First-principles data

Calculations on the reaction Si2H6* → 2 SiH3* on Si-terminated Mo3Si(110) precovered with 3.7 N(CH3)2 per nm² (1.35 nm² cell) with optB88-vdW//rev-vdW-DF2 (remark: the same calculation in rev-vdW-DF2 missed its lab check on clean surfaces' barriers; the layer rearranges into a higher form than its reference, and a lower one may exist; the search may have missed a lower arrangement of the layer) yield a reverse activation barrier from the separately adsorbed products of 0.05 eV and an energy of the transition state relative to the gas-phase reactant of -1.17 eV.

With r2SCAN+rVV10//rev-vdW-DF2, we obtain for the reaction SiH4(a) + Br(a) → SiH3(a) + HBr(a) on Si-terminated (112) tetragonal MoSi2 precovered to 6.5 Br per nm² (1.24 nm² surface supercell) (remark: the same calculation in rev-vdW-DF2 missed its lab check on clean surfaces' barriers; the surface itself rearranges; the layer rearranges into a higher form than its reference, and a lower one may exist; the layer has a lower arrangement that the search missed) a reverse activation barrier from the separately adsorbed products of 1.20 eV.